According to r2SCAN meta-GGA, ZrSi₂CGe₂ (Imm2) (+1.5% biaxial strain parallel to (100)) has a DOS near EF (about ±0.2 eV) of 0.277 states/eV per atom and an average in-plane stress (σxx + σyy)/2 (tensile > 0) of 3.075 GPa.
At the DFT (PBEsol) level, GaCd₂LiTe₄ (I4̄2m) (at a pressure of 6 GPa) (remark: doubtful: two programs disagree under PBEsol) shows a birefringence (ne − no) of 0.037.